| Formula | Case | Method | Remark | Result |
|---|---|---|---|---|
| bare Ta(110) | band of the bend of CH bonded to two C and two Ta (mixed with the C-C stretch of CH bonded to two C and two Ta; the 3rd highest in wavenumber of 9 such; one mode per cell) at the reacting site after the step RuCp2 → Ru(C5H5)* + C5H5*, 1.2 nm² cell | PBEsol | such values missed their lab check in r2SCAN+rVV10; the product may have lower forms | vibrational frequency in the harmonic approximation 1128 cm⁻¹ |
| bare Mo(110) | band of the in-plane vibration of H bonded to three Mo (the lower in wavenumber of 2 such; one mode per cell) at the reacting site after the step SiHMe3 → SiMe3* + H*, 1.1 nm² cell | PBEsol | such values missed their lab check in r2SCAN+rVV10; the product may have lower forms | vibrational frequency in the harmonic approximation 799 cm⁻¹ |
| Ru(0001) (clean) | band of the W-C stretch of C bonded to O, two Ru and W (mixed with the W-C stretch of C bonded to O and W; one mode per cell) at the reacting site after the step W(CO)5* → W(CO)4* + CO* (earlier: W(CO)6 dissociates at its bond to CO), 1.0 nm² cell | PBEsol | such values missed their lab check in r2SCAN+rVV10; the product may have lower forms | vibrational frequency in the harmonic approximation 454 cm⁻¹ |
| amorphous InGaZnO₄ with a surface OH density of 6.9 nm⁻² | band of the O-H stretch of OH bonded to Ga and In (one mode per cell) at the reacting site after the step O-H* + O-SiH2(NEt2)* → (O)2SiH2* + HNEt2 (earlier: SiH2(NEt2)2 binds at O-H and loses NEt2 as HNEt2), 1.2 nm² cell | rev-vdW-DF2 | such values missed their lab check in r2SCAN+rVV10; one small patch, and a learned potential made the glass; the product may have lower forms | vibrational frequency in the harmonic approximation 3635 cm⁻¹ |
| Ir(111) with 0.25 ML of O in fcc hollows, (2×2) | band of the C-H stretch of CH bonded to two C and Ru (the higher in wavenumber of 2 such; 7 modes per cell) at the reacting site after the step Ru(EtCp)2 → C14H17Ru* + H* (Ru(EtCp)2 dissociates at a C-H bond of an ethyl's CH3), 1.0 nm² cell | PBEsol | such values missed their lab check in r2SCAN+rVV10; the product may have lower forms | intensity-weighted centroid of the harmonic frequencies 3148 cm⁻¹ |
| H-covered Si(001)-2×1 | band of the Si-H stretch of SiH bonded to two Si and Sn (one mode per cell) at the reacting site after the step H* + H* → H2(g) (at neighbouring atoms of two dimers in one row (Si-H and Sn-H)), 2.4 nm² cell | r2SCAN+rVV10 | the product may have lower forms | vibrational frequency in the harmonic approximation 2136 cm⁻¹; 0→1 transition wavenumber (Morse oscillator estimate) 2054 cm⁻¹; harmonic frequency of the deuterated isotopologue (D replacing H) 1536 cm⁻¹ |
| Rh(111) (clean) | band of the antisymmetric C-H stretch of CH3 bonded to O (2 modes per cell) at the reacting site before the step OMe* + H* → MeOH (earlier: MeOH dissociates at a bond to H), 1.0 nm² cell | rev-vdW-DF2 | such values missed their lab check in r2SCAN+rVV10 | intensity-weighted centroid of the harmonic frequencies 3007 cm⁻¹ |
| hydroxylated (1̄11) surface of monoclinic ZrO₂ with 4.5 bridging OH groups per nm² | band of the bend of OH bonded to Hf and Zr (mixed with the bend of OH bonded to Hf and two Zr; the highest in wavenumber of 3 such; one mode per cell) at the reacting site after the step O-HfCl3* + H2O → O-HfCl2(OH)* + HCl (earlier: HfCl4 binds at O-H and loses Cl as HCl), 1.3 nm² cell | PBEsol | such values missed their lab check in r2SCAN+rVV10; the product may have lower forms | vibrational frequency in the harmonic approximation 844 cm⁻¹ |
| 3C-carborundum | B replacing Si adjacent to Al replacing Si (BSi–AlSi), 3C polytype, charge -1, Cs symmetry, local vibrational mode: the 2nd highest of 2, mainly a stretch of C-B, in a phonon gap | PBEsol at r2SCAN's lattice | its lab check passed, but had no case like this | vibrational frequency in the harmonic approximation 681 cm⁻¹ |
| C-type scandium(III) oxide | H in an interstitial position adjacent to a Sc vacancy (Hᵢ–V_Sc), charge -2, C1 symmetry, local vibrational mode: the 3rd highest of 3, a bend or wag of H across its bond to O | PBEsol at r2SCAN's lattice | - | vibrational frequency in the harmonic approximation 781 cm⁻¹ |
| α-cristobalite SiO2(101) with 4.9 single silanols per nm² | band of the O-H stretch of hydrogen-bonded OH bonded to Si (one mode per cell) at the reacting site after the step O-SiMe3* + WF6 → O-WF5* + SiMe3F (earlier: SiMe3(NMe2) binds at O-H and loses NMe2 as HNMe2), 1.6 nm² cell | PBEsol | such values missed their lab check in r2SCAN+rVV10; the product may have lower forms | vibrational frequency in the harmonic approximation 3576 cm⁻¹ |
| gallium(III) nitride | P replacing N adjacent to P replacing N (PN–PN), charge 0, Cs symmetry, local vibrational mode: the 3rd highest of 4, in a phonon gap | HSE06 at r2SCAN's lattice | its lab check passed, but had no case like this | vibrational frequency in the harmonic approximation 478 cm⁻¹ |